Crystal & Space group & Functional & Density of states at the Fermi energy [per eV per atom] \\
\hline
MgCo$_2$In$_5$ & P4$_2$/m & r2SCAN & 0.12 \\
TaNbTe$_4$ & P-6m2 & r²SCAN+rVV10 & 0.35 \\
Hf2ZrV9 & R-3m & r2SCAN & 1.13 \\
YbPb2P2 & R-3m & r²SCAN+rVV10 & 0.14 \\
Zr$_3$Cu$_3$O & Fd-3m & r2SCAN & 0.74 \\
β-Au$_7$Ga$_2$ & - & r2SCAN & 0.23 \\
Ba$_6$PtN & P-31m & r²SCAN+rVV10 & 0.59 \\
Ag$_4$TeS & Imma & r2SCAN & 0.012 \\
Ba$_3$Zn$_2$Al$_4$ & P-6m2 & r2SCAN & 0.54 \\
LaPd$_3$Ge$_2$ & C2/m & r2SCAN & 0.44 \\
Hf$_3$Ru$_3$SiP$_2$ & P-62m & r2SCAN & 0.45 \\
ScCuAuIn & F-43m & r2SCAN & 0.37 \\